NbSi2C3 (I-4m2) by SevenNet-l3i5 (machine-learned potential) (remark: without LO-TO splitting) → top optical phonon 750 cm-1